| compound | symmetry | case | functional | result | lab value |
|---|---|---|---|---|---|
| Pr12Ni6Sb | Im-3 | - | DFT-r2SCAN | ρ 6.92 g/cm^3; formation energy with respect to competing phases 7 meV/atom; total density of states (TDOS) at EF 1.05 per eV per atom | - |
| Cu₂ZnGeSe₂S₂ | Pmn2₁ | - | DFT-r2SCAN | high-frequency dielectric constant ε∞ (r2SCAN) 8.73 | - |
| Na₂ZnGeO₄ | Pc | - | DFT-r2SCAN | maximum thickness-shear electromechanical coupling coefficient k² 22.8 %; maximum e31,f 1.13 C/m2; maximum energy harvesting figure of merit e31,f²/ε 19.0 GPa | - |
| PbSnTeSe | R3m | - | HSE06+D3 | net magnetization 0.0 μB per atom | - |
| Na₃LiWO₅ | P-1 | - | TASK | theoretical band gap Eg 4.5 eV | - |
| BaIn2Sb4 | Pnma | - | r2SCAN+rVV10 | lattice thermal conductivity along the a axis at 300 K from the Boltzmann transport equation with r2SCAN 0.86 W/m·K; lattice thermal conductivity along the b axis at 300 K (BTE, r2SCAN) 1.60 W/m·K; c-axis lattice thermal conductivity at 300 K from the Boltzmann transport equation with r2SCAN 0.62 W/m·K; cutoff MFP giving half of the total lattice thermal conductivity at 300 K by the BTE with the r2SCAN meta-GGA 24.9 nm; directionally averaged lattice thermal conductivity κl at 300 K for a monoisotopic composition (Peierls–Boltzmann equation, r2SCAN) 1.03 W/m·K; Γ_4ph/Γ_total of heat-carrying phonons at 300 K (r2SCAN, BTE) 9.0 % | thermal conductivity 1.7 W/(m K) (298 K, total, ingot sample, p-type), thermal conductivity 1.7 W/(m K) (polycrystal, 298 K, ingot sample, total, approximate) |
| ZnAlON | Pmc21 | element: Al | r2SCAN-L | mean ²⁷Al NMR shielding constant 501 ppm; site-to-site spread in ²⁷Al shielding 0 ppm | - |
| pyrochlore Y₂Mn₂O₇ | - | - | Boltzmann equation in r2SCAN+U | coherence fraction κC/κL at 300 K (r2SCAN+U, BTE) 11.00 %; r2SCAN+U BTE mode-averaged phonon linewidth normalized by frequency at 300 K 2.40 % | - |
| FeCo₂Sn₃ | Pmma | - | r2SCAN+DMFT at 600 K with a fixed double counting, paramagnetic, with an assumed rate for phonons | dc resistivity ρ at T = 600 K (DMFT) 92 μΩ·cm | - |
| HfZrO₄ | P2₁ | - | r2SCAN, of the electrons alone, at long wavelengths | birefringence magnitude 0.059; refraction index 2.207 | - |
| (123)-oriented Ta₆Mo₅Ir surface | Immm | - | DFT-r2SCAN | work function φ 4.6 eV | - |
| CuHgMn₂O₆ | C2/m | - | HSEsol | atomic volume 14 Å³/atom | - |